DFT results

KMnFeF6 in F-43m
functional: r2SCAN+rVV10
formation energy: -2.88 eV per atom

CuAl2-type Mo₂B
functional: PBE
formation energy: -0.32 eV per atom
experiment: formation enthalpy = -25.5 kcal/mol, or -0.369 eV/atom (298 K)

intermetallic Li₂Tl in Cmcm
functional: PBE
formation energy: -0.24 eV per atom

Ba(OH)₂·H₂O in Pmc2₁
functional: r2SCAN+rVV10
formation energy: -1.64 eV per atom
experiment: Ba(OH)2(H2O) (phase not stated): formation enthalpy = -299 kcal/mol, or -1.621 eV/atom (298 K)

sodium platinum oxide (Na₂PtO₃) in C2/m
functional: r2SCAN
formation energy: -1.33 eV per atom

orthorhombic AgCsCl₂
functional: PBEsol
formation energy: -1.26 eV per atom

thallium copper manganese sulfide (TlCuMn₃S₄) in Cmme
functional: r2SCAN
formation energy: -0.81 eV per atom

strontium hafnium fluoride (SrHfF₆) in Cmme
functional: HSE06
formation energy: -4.03 eV per atom